SiHCl₃ on the Co/Si-terminated (110) surface of CoSi₂; rev-vdW-DF2 (remark: some starts fell apart, so it may be short-lived); zero-point energy change on adsorption (ΔZPE): 0.01 eV; net QTAIM charge on the adsorbate: -0.02 e; change in work function due to adsorption of one adsorbate per 1.21 nm²: -0.21 eV; highest harmonic vibrational frequency of the adsorbate: 2219 cm-1